First-principles data

The reaction ZrCp(NMe2)3 → Zr(C5H5)(NMe2)2* + NMe2* (ZrCp(NMe2)3 = (cyclopentadienyl)tris(dimethylamido)zirconium) on amorphous HfO2 with 6.7 OH per nm² (1.19 nm² cell, gas at 10 Pa) was studied in transition-state theory on ωB97M-V//r²SCAN+rVV10 (remark: r2SCAN+rVV10 missed its lab check on sticking probabilities; a lower path may exist; includes a rearrangement of the surface; one patch of a glass that a learned potential made; the saddle may be that of another motion; with estimated vibrations), where its base-10 logarithm of the unimolecular rate constant from the adsorbed state in s⁻¹ at 250 °C equals -2.6.